r2SCAN meta-GGA predicts that one argon atom introduced into the amorphous MoN structure (in one cell, at the highest saddle of the easiest endless path, with nearby atoms Mo 2.30, N 2.39, N 2.42, Mo 2.50, N 2.51 Å away) (remark: a learned potential made the glass) has an imaginary local-mode frequency of Ar with the host fixed, lowest of three of 19 1/cm, a frozen-host Ar vibrational frequency ν_2 (second of three in ascending order) of 324 1/cm and a vibration frequency of the stiffest of the three argon modes in a static host of 398 1/cm.